Computed values

DFT (r2SCAN) predicts that GaSb (F-43m, cubic) (in shear on (001) along [110], other stresses relaxed) has a relative change in shear-plane spacing at 1.4% shear strain of 0.0 %, a relative change in shear-plane spacing at 3.5% shear strain of 0.1 %, a relative change in shear-plane spacing at 7% shear strain of 0.5 %, a relative change in shear-plane spacing at 10.5% shear strain of 1.0 %, a relative change in shear-plane spacing at 14% shear strain of 1.7 % and a relative change in shear-plane spacing at 17.5% shear strain of 2.5 %.

rev-vdW-DF2 gives the reaction Al(N(CH3)2)I* → AlI* + N(CH3)2* on Al/Cu-terminated η2-CuAl(001) (axes b < c < a) (remark: a lower path, on which other bonds change too, may exist) a stretched Al-N bond length in the TS geometry (bond breaking) of 3.27 Å, a ν‡ (magnitude of the imaginary frequency, fixed slab) of 106 cm⁻¹ and a ΔZPE‡ (forward) of -0.07 eV.

HSE06 at r2SCAN's lattice gives C on Si's site next to Mg on Si's site in 4H-SiC (P63mc) (4H polytype, charge +1, Cs symmetry, local vibrational mode: the 2nd highest of 4) (remark: the ground state's spin is unsure; may lie within the host's longitudinal optical band) a harm. freq. of 1010 cm⁻¹.

LAK on r2SCAN geometries predicts that an O atom (of a hydroxyl; neighbours Ga at 1.85 Å (which has 4 O), Zn at 2.00 Å (4 O), Zn at 2.32 Å (5 O); H at 1.002 Å; 1.0 Å from the defect) at interstitial H (charge +1; as a hydroxyl; nearest metals Zn at 2.2 Å, Ga at 2.5 Å, Zn at 2.5 Å, Zn at 2.9 Å and Ga at 3.0 Å) in amorphous Ga-Zn mixed oxide with a molar Ga-to-Zn ratio of 1:2 (remark: such values missed their lab check; a learned potential made the glass; the sign means little, as η is near 1) has a NQCC C_Q for ¹⁷O of -4.87 MHz and a quadrupole asymmetry parameter η of 0.95.